Simulation summary

| Crystal | Case | Method | Remark | Length of the new O-H bond in the product (shorter of two) [Å] | Length of the new O-H bond in the product (longer of two) [Å] |
|---|---|---|---|---|---|
| SiO2 (amorphous, OH surface density 4.1/nm²) | etch step (*O)Si(OH)3 + H2O(g) → *OH + Si(OH)4(g) (H2O breaking the last Si-O back bond, with a neighbouring group of the surface as the proton's relay; once the site has reacted with 2 H2O), initial coordination shell of the reacting Si: 4 O at 1.61, 1.61, 1.63 and 1.65 Å, scissile bond 1.63 Å, supercell area 1.45 nm² | r²SCAN+rVV10 | one patch of a glass that a learned potential made; one site of one small amorphous model; the surface is metastable, as it has a lower form | 0.96 | 0.97 |